Simulation summary

Q: What does r2SCAN give for SiO2 (space group P3121) (α-quartz structure, in biaxial tension in (0001), equal strains in the plane, free along its normal)?
A: The separation of the silicon–oxygen neighbours most extended by the load when biaxially strained by 6% is 1.617 angstrom, the separation of the silicon–oxygen neighbours most extended by the load when biaxially strained by 6.2% is 1.618 angstrom, the separation of the silicon–oxygen neighbours most extended by the load when biaxially strained by 6.5% is 1.619 angstrom, the separation of the silicon–oxygen neighbours most extended by the load when biaxially strained by 7% is 1.620 angstrom, the separation of the silicon–oxygen neighbours most extended by the load when biaxially strained by 8% is 1.624 angstrom and the separation of the silicon–oxygen neighbours most extended by the load when biaxially strained by 10% is 1.631 angstrom.